Computed values

compound, space group, functional, remark, result
Ru₂CuAl, P4/mmm, LDA, -, elastic tensor component C13 208.8 GPa; elastic tensor component C33 319.6 GPa; elastic tensor component C44 177.2 GPa; VRH Poisson's ratio 0.303; longitudinal wave velocity of the polycrystalline aggregate 6.375 km s⁻¹; vt (polycrystal) 3.388 km s⁻¹
PtSiP₂, P4̄m2, PBEsol, -, elastic tensor component C13 112.1 GPa; elastic tensor component C33 223.0 GPa; elastic tensor component C44 51.49 GPa; directionally averaged bare plasma frequency 4.079 eV; Drude plasma frequency for light polarized in the basal plane 4.382 eV; Drude ħω_p (c-axis component) 3.394 eV
CaCu2SiS4, I-42m, LDA, -, elastic tensor component C13 71.16 GPa; elastic tensor component C33 60.20 GPa; elastic tensor component C44 23.37 GPa; VRH Poisson's ratio 0.398; longitudinal wave velocity of the polycrystalline aggregate 5.016 km s⁻¹; vt (polycrystal) 2.061 km s⁻¹
MnCo₂FeN, P4/mmm, PBEsol, -, elastic tensor component C13 131.0 GPa; elastic tensor component C33 478.8 GPa; elastic tensor component C44 105.8 GPa; largest atomic spin magnetic moment 3.022 Bohr magnetons; VRH Poisson's ratio 0.278; longitudinal wave velocity of the polycrystalline aggregate 7.118 km s⁻¹
CsZnTlF₄, I4mm, HSE06, -, elastic tensor component C13 15.62 GPa; elastic tensor component C33 33.39 GPa; elastic tensor component C44 3.68 GPa; VRH Poisson's ratio 0.342
Sc₂InAl₃N₆, P3̄m1, GAM, -, elastic tensor component C13 78.66 GPa; elastic tensor component C33 451.4 GPa; elastic tensor component C44 105.6 GPa; VRH Poisson's ratio 0.259; longitudinal wave velocity of the polycrystalline aggregate 8.431 km s⁻¹; vt (polycrystal) 4.808 km s⁻¹
MgNi₂Al, P4/mmm, HSE06, -, elastic tensor component C13 105.4 GPa; elastic tensor component C33 138.9 GPa; elastic tensor component C44 91.98 GPa; VRH Poisson's ratio 0.301; longitudinal wave velocity of the polycrystalline aggregate 5.953 km s⁻¹; vt (polycrystal) 3.175 km s⁻¹
MnCuF₆, R3̄, PBEsol, not the ground state, elastic tensor component C13 30.93 GPa; elastic tensor component C33 102.6 GPa; elastic tensor component C44 20.04 GPa; largest atomic spin magnetic moment 2.480 Bohr magnetons; VRH Poisson's ratio 0.243; longitudinal wave velocity of the polycrystalline aggregate 3.885 km s⁻¹